Measurements on Fe (Im-3m) find an ordered moment of 2.22 μB (bcc, for Fe, polarised neutron diffraction). DFT (PBEsol) gives bcc Fe a density of states within about 0.4 eV of the Fermi level of 0.941 states/eV per atom, a spin polarisation near the Fermi level of 35.56 % and a largest spin moment on one atom of 2.101 μB.
DFT (LDA) predicts that CdCl2 [#115] has a hole mass (harmonic mean over directions) of 0.802 m_e.
DFT (PBE) predicts that a (11-20) slab of PbSnSe2 [#166] (film thickness 4.3 Å) has a calculated band gap of 1.30 eV.
DFT (PBE) gives a (11-20) slab of GaAlN2 [#160] (film thickness 7.9 Å) a surface energy of 1.96 J/m2.